Simulation summary

At the PBEsol on HSE06 geometries level, the complex formed by N incorporated on the O sublattice and an O monovacancy (N_O–V_O) in m-hafnium dioxide (charge 0, spin 1/2, on the O site with 4 Hf at a mean 2.20 Å and the O site with 3 Hf at a mean 2.08 Å, about C1 symmetry, nucleus: O with 4 Hf at 2.15 to 2.28 Å, 6.05 Å from the atom with the most spin) shows an a_iso(¹⁷O) of -11.1 MHz, an axial component of the ¹⁷O hyperfine tensor, (A∥ − A_iso)/2 of -1.14 MHz, a nuclear quadrupole coupling constant of ¹⁷O of -0.92 MHz and a spin-up minus spin-down electron count in the atom's Voronoi cell of 0.009 electrons. At the PBEsol on HSE06 geometries level, an oxygen divacancy (V_O–V_O) in low quartz (silicon dioxide) (charge +1, spin 1/2, about C1 symmetry, nucleus: O with 2 Si at 1.61 to 1.62 Å, 3.41 Å from the atom with the most spin) (remark: this charge is never the stable one) shows an a_iso(¹⁷O) of -12.7 MHz, an axial component of the ¹⁷O hyperfine tensor, (A∥ − A_iso)/2 of -1.56 MHz, a nuclear quadrupole coupling constant of ¹⁷O of -5.12 MHz and a spin-up minus spin-down electron count in the atom's Voronoi cell of 0.009 electrons.